Crystal; Symmetry; System; Theory; Remark; Energy relative to the P3m1 order with 8% unlike pairs [meV/atom]
ordered NbS₀.₅SeTe₀.₅; P3m1; ordered P3m1 structure with 27% unlike-atom pairs; LDA; doubtful: it includes the strain energy of another functional's geometry; -3.017